r²SCAN+rVV10 predicts that MgRh₂Te₄ (space group C2/m, monoclinic) (spin polarization neglected) has a volume of 25 Å³/atom.